First-principles data

C16H15NO3 (P-1, #2) was studied in r2SCAN+rVV10, where its conduction-band effective mass equals 25.00 m_e.
Within r²SCAN, YSc5Ni6 (Cmmm) is found to have a wavelength of the reflectance dip of 560 nm and a dip reflectance of 35 %.
MgNb2Ni9 (P4/mmm) was studied in r²SCAN, where its ε2^inter(3 eV) equals 22 and its ε2^inter(5 eV) equals 6.7.
BaEuCd4 (P6/mmm) was studied in r²SCAN, where its Vzz(Ba) equals -1.77 ×10²¹ V/m², its quadrupole asymmetry parameter for barium equals 0.34, its Ba quadrupolar coupling constant CQ (absolute value) equals 10.1 MHz, its max. NQR freq. (Ba) equals 5.14 MHz, its Vzz(Eu) equals 9.26 ×10²¹ V/m² and its quadrupole asymmetry parameter for europium equals 0.00.
Mg31ZnO32 (Pm-3m, #221) was studied in r²SCAN, where its average partial charge on magnesium by Bader partitioning equals 1.74 e, its average partial charge on zinc by Bader partitioning equals 1.30 e and its average partial charge on oxygen by Bader partitioning equals -1.73 e.
Within r2SCAN+rVV10, AgOF2 (C2, #5) is found to have a formation energy per atom of -0.94 eV/atom.
Within r²SCAN, Ca5Pd2Ge (I4/mcm, #140) is found to have a site-projected magnetic moment of Ge of 0.05 μB.
SrPa2Cl11 (I4/mcm) was studied in r2SCAN+rVV10, where its number of electrons in occupied 6d states per Pa atom equals 2.3, its number of electrons in occupied 5f states per Pa atom equals 1.7, its occupied Pa 5f band center relative to the Fermi level equals -2.57 eV, its number of electrons in occupied 3p states per Cl atom equals 5.3 and its occupied Cl 3p band center relative to the Fermi level equals -3.79 eV.
Within r2SCAN+U, CaMnAmTiO6 (Pc, #7) is found to have an average partial charge on calcium by Bader partitioning of 1.60 e, an average partial charge on manganese by Bader partitioning of 1.84 e, an average partial charge on americium by Bader partitioning of 2.10 e, an average partial charge on titanium by Bader partitioning of 2.35 e and an average partial charge on oxygen by Bader partitioning of -1.31 e.
Within r²SCAN, Lu3As2Se (P-3m1, #164) is found to have a nearest-neighbour bond length d(Lu–As) of 2.76 angstrom and a nearest-neighbour bond length d(Lu–Se) of 2.90 angstrom.
CsBa2Ti2F11 (I-4m2, #119) was studied in r2SCAN+U, where its average partial charge on cesium by Bader partitioning equals 0.95 e, its average partial charge on barium by Bader partitioning equals 1.74 e, its average partial charge on titanium by Bader partitioning equals 2.18 e and its average partial charge on fluorine by Bader partitioning equals -0.80 e.
Within r²SCAN, ordered NbAs0.5P0.5 (Imm2, #44) is found to have an ε2^inter(3 eV) of 16 and an ε2^inter(5 eV) of 14.
Within r²SCAN, Mn2Au8In (C2/m, #12) is found to have a formation energy per atom of -0.20 eV/atom.
Within r2SCAN+rVV10, Cs2Nd2US6 (C2/m) is found to have a nearest-neighbour bond length d(U–S) of 2.72 angstrom, a nearest-neighbour bond length d(Nd–S) of 2.84 angstrom and a nearest-neighbour bond length d(Cs–S) of 3.51 angstrom.
Within r²SCAN, θ-CuGa2 (P4/mmm, #123) is found to have an elastic stiffness constant C11 of 129 GPa, an elastic stiffness constant C12 of 76.2 GPa, an elastic stiffness constant C13 of 62.8 GPa, an elastic stiffness constant C33 of 210 GPa, an elastic stiffness constant C44 of 51.4 GPa and an elastic stiffness constant C66 of 58.4 GPa.
Within r²SCAN, CaMnAl4 (Pmma) is found to have a Bader volume averaged over Ca sites of 14.1 Å^3, a Bader volume averaged over Mn sites of 28.4 Å^3 and a Bader volume averaged over Al sites of 16.8 Å^3.